Calculated properties

ZrCuSiP [P4/nmm, No. 129] was studied in r2SCAN meta-GGA, where its work of adhesion at the interface with Zn(0001) calculated with the r2SCAN functional equals 1.20 J/m², its r2SCAN interface energy with Zn(0001) equals 0.71 J/m² and its r2SCAN wetting ratio with Zn(0001) equals 1.542.
cubic rubidium auride oxide (110) covered by orthorhombic gadolinium aluminate (001) was studied in r²SCAN+rVV10 with HSE06 band edges (remark: 4f levels left out), where its VBM of GdAlO3 relative to Rb3AuO equals -1.30 eV and its CBM of GdAlO3 relative to Rb3AuO equals 4.56 eV.
cubic gallium antimonide (100) covered by tetragonal Mg2NF(001), coincidence cell 2 was studied in r²SCAN+rVV10 with HSE06 band edges, where its VBM of Mg2NF relative to GaSb equals -2.37 eV and its CBM of Mg2NF relative to GaSb equals 0.692 eV.
Within r²SCAN+rVV10, F-43m CdTe(110) on P21/m V2O5(001) is found to have an ideal work of separation of 0.438 J/m², a minimum distance across the interface d_min of 2.33 Å and an interfacial dipole of -1.90 eV.